{"compound": "AlGeO3", "space_group": "P-31m", "method": "SCAN", "electron effective mass [m_e]": 0.42}
{"compound": "Sr2LaFeO6", "space_group": "Fm-3m", "method": "PBEsol", "remark": "not the ground state", "electron effective mass [m_e]": 0.92}
{"compound": "CsSnCl3 (cesium tin chloride)", "space_group": "I4/mcm", "method": "rSCAN", "electron effective mass [m_e]": 0.23}
{"compound": "Mg4SnSiO8", "space_group": "F-43m", "method": "PBEsol", "electron effective mass [m_e]": 0.33}
{"compound": "Sr3SSe2", "space_group": "P-3m1", "method": "r2SCAN", "electron effective mass [m_e]": 0.40}
{"compound": "Sr3ZnO4", "space_group": "Cmmm", "method": "PBEsol", "electron effective mass [m_e]": 0.30}
{"compound": "K4TlF5", "space_group": "I4", "method": "LMBJ", "remark": "doubtful", "electron effective mass [m_e]": 1.20}
{"compound": "LuGaAl2O6", "space_group": "R3m", "method": "r²SCAN+D3(BJ)", "electron effective mass [m_e]": 0.41}
{"compound": "LiIBr2", "space_group": "R-3m", "method": "TASK", "electron effective mass [m_e]": 0.47}
{"compound": "MgSiO3", "space_group": "Ibam", "method": "r²SCAN+D3(BJ)", "electron effective mass [m_e]": 0.50}
{"compound": "MgZn5S3Se3", "space_group": "P3m1", "method": "PBEsol+D3", "electron effective mass [m_e]": 0.14}
{"compound": "AsPS3", "space_group": "Pc", "method": "r²SCAN+D3(BJ)", "electron effective mass [m_e]": 1.28}
{"compound": "Na2HfZr3N6", "space_group": "Cm", "method": "PBEsol", "remark": "doubtful", "electron effective mass [m_e]": 0.68}
{"compound": "Cd4SrO5", "space_group": "I4/m", "method": "TPSS", "electron effective mass [m_e]": 0.18}
{"compound": "NaAg3Cl3Br", "space_group": "P4/mmm", "method": "PBEsol", "electron effective mass [m_e]": 0.25}
{"compound": "Fr2NaScBr2Cl4", "space_group": "I4/mmm", "method": "r2SCAN", "remark": "doubtful", "electron effective mass [m_e]": 2.99}